Computed values

According to transition-state theory on r2SCAN+rVV10, methanesulfonic acid adsorbed on bare TiN(100) surface (slab cell with a surface area of 1.16 nm²) (remark: not checked against measurements) has a molecular desorption activation energy from the local Arrhenius slope at 250 °C of 0.88 eV, a log10(A<sub>des</sub> / s⁻¹) for molecular desorption at 250 °C of 17.1, a base-10 logarithm of the rate constant for desorption of the intact molecule in s⁻¹ at 150 °C of 6.6, a base-10 logarithm of the rate constant for desorption of the intact molecule in s⁻¹ at 250 °C of 8.6, a base-10 logarithm of the rate constant for desorption of the intact molecule in s⁻¹ at 350 °C of 9.9 and a base-10 logarithm of the rate constant for desorption of the intact molecule in s⁻¹ at 450 °C of 10.9.

According to transition-state theory on ωB97M-V//r2SCAN+rVV10, tricarbonyl(trimethylenemethane)ruthenium adsorbed on a full inhibitor layer of methanesulfonic acid (bound by MeSO3H + OH* → CH3SO3* + H2O; 3.4 per nm²), less one molecule per cell, on amorphous SiO<sub>2</sub> surface bearing 4.1 OH groups per nm² (slab cell with a surface area of 1.45 nm²) (remark: not checked against measurements; one patch of a glass that a learned potential made; the slab has a lower form; with estimated vibrations) has a molecular desorption activation energy from the local Arrhenius slope at 250 °C of 0.75 eV, a base-10 logarithm of the rate constant for desorption of the intact molecule in s⁻¹ at 150 °C of 8.6, a base-10 logarithm of the rate constant for desorption of the intact molecule in s⁻¹ at 250 °C of 10.3 and a base-10 logarithm of the rate constant for desorption of the intact molecule in s⁻¹ at 350 °C of 11.5.